DFT results

We ran LDA on HfCsBr3 (P63/mmc) and found that its near-Fermi-level density of states (DOS, window half-width ≈ 0.4 eV) is 0.455 states/eV per atom.
When a neutral Co-on-Al antisite (next to 6 Co and 2 Ni) in Co2NiAl3 (P-3m1) (36-atom cell) is calculated with r2SCAN+rVV10, the near-Fermi-level density of states (DOS, window half-width ≈ 0.4 eV) is 0.348 states/eV per atom, the spin polarisation in the vicinity of the Fermi level is 10.01 % and the largest local magnetic moment (spin contribution) is 2.134 μB.
We ran GGA-PBE on neutral N in an interstitial position in rutile-type RuO2 (cell size N_atoms = 24) and found that its near-Fermi-level density of states (DOS, window half-width ≈ 0.4 eV) is 0.539 states/eV per atom.
When an As dopant on a Se site in MoNbS2Se2 (P-6m2) (1 out of 8) is calculated with rev-vdW-DF2, the near-Fermi-level density of states (DOS, window half-width ≈ 0.4 eV) is 0.430 states/eV per atom.
We ran LDA on a neutral K vacancy in Fe2KAs2 (I4/mmm) (cell size N_atoms = 25) and found that its near-Fermi-level density of states (DOS, window half-width ≈ 0.4 eV) is 0.904 states/eV per atom, its spin polarisation in the vicinity of the Fermi level is -48.47 %, its total magnetic moment per cell is 6.122 μB and its largest local magnetic moment (spin contribution) is 0.852 μB.
We ran GGA-PBEsol on a neutral Sb-on-Hf antisite in GaHf2Sb3 (P-4m2) (cell size N_atoms = 24) and found that its near-Fermi-level density of states (DOS, window half-width ≈ 0.4 eV) is 0.398 states/eV per atom.
When substitutional Al in BC8 Ge (1 out of 32) is calculated with optB86b-vdW, the near-Fermi-level density of states (DOS, window half-width ≈ 0.4 eV) is 0.174 states/eV per atom.
When Ga8CoLu2 (P4/mmm) is calculated with GGA-PBEsol, the near-Fermi-level density of states (DOS, window half-width ≈ 0.4 eV) is 0.353 states/eV per atom.